According to DFT (r2SCAN), ZrTi2MoZn2 [Cmmm, no. 65] (uniaxial strain ε = -1.5% along [001]) has a computed energy gap of 0.00 eV. According to r2SCAN+rVV10, C6H2F4O2 [P21/c, no. 14] (under 1 GPa) has a computed energy gap of 3.25 eV. At the hybrid DFT (HSE06) level, Bi2ScS4I [C2/m, no. 12] shows a computed energy gap of 2.48 eV. According to DFT (LDA), PbMgSn2Te4 [Cmmm] has a computed energy gap of 0.00 eV. At the HSE06@PBE level, Ga2Al4P5As [Cm, no. 8] shows a computed energy gap of 2.15 eV. According to hybrid DFT (HSE06), Zr4Pd4In2BiSb [I-4, no. 82] has a computed energy gap of 0.66 eV. According to DFT-PBEsol, Ba2SnTe5 [Cm, no. 8] has a computed energy gap of 0.00 eV. At the DSH level, ScAg2GaS4 [C2, no. 5] (C2 ordering) shows a computed energy gap of 3.16 eV. According to hybrid DFT (HSE06), Fe5Co2Pt [R3m] (on the lattice of Fe5Co2Ni) has a computed energy gap of 0.00 eV. At the DFT-PBEsol level, Mg4Zn3O7 [R-3m, no. 166] (ordered, space group R-3m, 14% unlike pairs) shows a computed energy gap of 1.93 eV. According to rev-vdW-DF2, SiCl3 [R-3] (+0.75% shear strain between [1-100] and [11-20]) has a computed energy gap of 4.96 eV. At the DFT (LDA) level, MgBeZn2O4 [I-42m] shows a computed energy gap of 2.23 eV.